First-principles data

Compound  Symmetry  System  Method  Remark  Result
HgMg₃Se₄  Pmn2₁  Au_Hg defect, on 1 of 4 sublattice sites  DFT-PBEsol  -  net spin moment of the cell 1 μB; largest spin moment on one atom 0.232 μB
Zn3V2O8  Cmce  P substituting for Zn (site 1 of 2), 1 in 6  r²SCAN+D3(BJ)-ATM  -  net spin moment of the cell 3 μB; largest spin moment on one atom 1.122 μB
SrLa2ZrO6  R3  N substituting for O (next to 1 Zr), 4.17% N  DFT-PBEsol  -  net spin moment of the cell 1 μB; largest spin moment on one atom 0.640 μB
PdFeCl4  I-4  neutral Fe-on-Pd antisite, 24-atom cell  SCAN  -  net spin moment of the cell 20 μB; largest spin moment on one atom 3.630 μB
Pb₅Mg₃S₇Se  Cm  Cl_S defect (site 7 of 7), on 1 of 21 sublattice sites  DFT-r2SCAN  doubtful  net spin moment of the cell 0.299 μB; largest spin moment on one atom 0.010 μB
PbCaNa₂Cl₆  R3  S_Cl defect (site 2 of 2), on 1 of 18 sublattice sites  DFT-r2SCAN  -  net spin moment of the cell 1 μB; largest spin moment on one atom 0.765 μB
PtSrH₄  Immm  neutral Cuᵢ defect, 36-atom host supercell  DFT-PBEsol  doubtful  net spin moment of the cell 0.008 μB; largest spin moment on one atom 0.000 μB
wurtzite ZnSe  -  Sn_Se defect, on 1 of 18 sublattice sites  DFT (LDA)  doubtful  net spin moment of the cell 0.112 μB; largest spin moment on one atom 0.047 μB
CoSnF6  R-3  Mn substituting for Co, 1 in 4  DFT-r2SCAN  -  net spin moment of the cell 14 μB; largest spin moment on one atom 4.413 μB
K₃TeH  Pm3̄m  Bi_Te defect, on 1 of 8 sublattice sites  DFT (LDA)  -  net spin moment of the cell 0.995 μB
geikielite (TiMgO₃)  R3̄  Cd_Ti defect, Cd doping level: 12.5%  HLE17  -  net spin moment of the cell 2 μB; largest spin moment on one atom 0.423 μB
InGaSSe  C2/m  As substituting for S, 1 in 6  HSE06+D3(BJ)  doubtful  net spin moment of the cell 0.500 μB; largest spin moment on one atom 0.157 μB
AlIn₂N₃  R3  C_N defect (site 2 of 4), on 1 of 24 sublattice sites  DFT-PBEsol  -  net spin moment of the cell 1 μB; largest spin moment on one atom 0.272 μB
wolframite-type GaTaO4  P2/c  Na substituting for Ta, 1 in 8  r²SCAN+rVV10  -  net spin moment of the cell 4 μB; largest spin moment on one atom 0.760 μB
MnK₄Cl₆  Im3̄m  neutral V_Cl defect, 44-atom host supercell  r²SCAN+rVV10  -  net spin moment of the cell 19 μB; largest spin moment on one atom 4.565 μB
Mo₂KO₂Cl₇  C2/c  S_Cl defect (site 4 of 4), on 1 of 14 sublattice sites  DFT-PBEsol  -  net spin moment of the cell 3 μB; largest spin moment on one atom 0.427 μB
MgCd2HgS4  P3m1  neutral Mg vacancy, 32-atom cell  DFT-PBEsol  doubtful: the moment doesn't fit the electron count, so bands are partly filled on this k-mesh  net spin moment of the cell 1.447 μB; largest spin moment on one atom 0.199 μB
TiHfBr₆  P3̄1m  Se_Br defect, Se doping level: 5.56%  HSEsol  -  net spin moment of the cell 3 μB; largest spin moment on one atom 1.505 μB
Ni₂SrF₆  P3̄1m  Cu_Ni defect, on 1 of 6 sublattice sites  HLE17  -  net spin moment of the cell 11 μB; largest spin moment on one atom 1.715 μB
Al₃B₃As₄Sb₂  P3m1  Te_As defect (site 2 of 4), on 1 of 12 sublattice sites  DFT-r2SCAN  doubtful  net spin moment of the cell 0.134 μB; largest spin moment on one atom 0.025 μB
ferroelectric LiTaO3  R3c  Co substituting for Ta, 1 in 8  r²SCAN+rVV10  -  net spin moment of the cell 4 μB; largest spin moment on one atom 2.544 μB
Zr₃Ge₂SiN₈  Imm2  Nb_Zr defect (6-fold site), on 1 of 6 sublattice sites  DFT-PBEsol  -  net spin moment of the cell 0.959 μB; largest spin moment on one atom 0.199 μB
2H-NiBaO₃  P6₃/mmc  Ge_O defect, on 1 of 18 sublattice sites  MS-PBEl  -  net spin moment of the cell 2 μB; largest spin moment on one atom 0.766 μB
Ga₂Sc₂GeO₈  C2/m  neutral Scᵢ defect, 26-atom host supercell  AM05  -  net spin moment of the cell 0.978 μB; largest spin moment on one atom 0.252 μB